{"formula": "tetragonal AgCuI2", "sg": "P-4m2, tetragonal", "xc": "r²SCAN+D4", "closest approach in energy of the top valence band to the next lower band around the VBM [eV]": 0.00, "mh* along the lightest direction [m0]": 1.43, "effective hole mass mh* along the direction of largest mass [m0]": 11.34, "vertical energy spacing from the valence band edge to the next band below [eV]": 0.00, "highest conduction- or valence-band effective mass m* in any direction [m0]": 11.34, "larger of the electron and hole density-of-states effective masses [m0]": 3.29}